formula & space group & theory & result \\
\hline
Pt6CuZn3 intermetallic & P2_1/m, monoclinic & r2SCAN & states at Fermi level with spin-orbit coupling 0.53 per eV per atom; cohesive energy with spin-orbit coupling 4.27 eV/atom \\
Y2Ir2Zn & C2/c & r2SCAN & states at Fermi level with spin-orbit coupling 0.36 per eV per atom; cohesive energy with spin-orbit coupling 5.29 eV/atom \\
P1 Sc5 Te4 & R-3m, rhombohedral & r2SCAN & states at Fermi level with spin-orbit coupling 0.62 per eV per atom \\
Ca2BiPdO6 (calcium bismuth palladium oxide) & P2_1/c, monoclinic & r2SCAN & states at Fermi level with spin-orbit coupling 0.23 per eV per atom \\
K3Ce3HgSe8 (potassium cerium mercury selenide) & C2/m, monoclinic & r2SCAN+rVV10 & states at Fermi level with spin-orbit coupling 0.74 per eV per atom \\
YNiIrGe2 (yttrium nickel iridium germanide) & P4/nmm, tetragonal & r2SCAN & states at Fermi level with spin-orbit coupling 0.34 per eV per atom \\
IrPd2Pt3 intermetallic & C2/m, monoclinic & r2SCAN & states at Fermi level with spin-orbit coupling 1.45 per eV per atom \\
Ti3TaNi12 & P4/mmm & r2SCAN & states at Fermi level with spin-orbit coupling 0.65 per eV per atom; cohesive energy with spin-orbit coupling 5.15 eV/atom \\